Simulation summary

Q: What does hybrid DFT (HSE06) give for As on Ga's site next to Ga on As's site in zinc-blende GaAs [F-43m] (charge -1, spin 1/2, about C3v symmetry) (remark: this charge is never the stable one)?
A: The net unpaired spin on all arsenic atoms combined is 0.75 electrons and the net unpaired spin on all gallium atoms combined is 0.25 electrons.